bct In(101) on top of spinel ZnCr2O4(111) / r²SCAN+rVV10 / shortest distance across: 2.13 Å / interface dipole: -0.894 eV
hexagonal Ti(10-10) on top of orthorhombic RuSb2(010) / r²SCAN+rVV10 / shortest distance across: 2.54 Å / interface dipole: -0.668 eV
tetragonal Mo2N(100) on top of hexagonal MgTe(10-10) / r²SCAN+rVV10 / shortest distance across: 2.13 Å / interface dipole: -0.281 eV
P63/mmc MnAs(10-10) on Fm-3m NaBr(100) / r²SCAN+rVV10 / shortest distance across: 2.77 Å / interface dipole: 0.879 eV